Calculated properties

HSE run on N5Nb2TiZr2 (I4mm), (110) facet, 8.8 Å thick finished: work function φ = 2.57 eV